Calculations on the reaction Mo((CH3)3CN)* → Mo(CH3C(CH2)(CH3)N)* + H* on Mo(110) with rev-vdW-DF2 (remark: the barrier may be too low, as DFT didn't follow the whole path) yield a transition-state C–H bond length for the bond being broken of 1.55 Å, a magnitude of the imaginary frequency at the transition state in the rigid-slab approximation of 826 cm-1, a net Bader charge of the adsorbate at the transition state of -0.98 e and a zero-point energy correction to the forward activation energy of -0.14 eV.
With rev-vdW-DF2, we obtain for the dissociation of adsorbed CH₃C(C)CCH₂ into adsorbed CH₃C(C)CCH and H on Ru(0001) a transition-state C–H bond length for the bond being broken of 1.52 Å, a magnitude of the imaginary frequency at the transition state in the rigid-slab approximation of 826 cm-1, a net Bader charge of the adsorbate at the transition state of -0.89 e and a zero-point energy correction to the forward activation energy of -0.14 eV.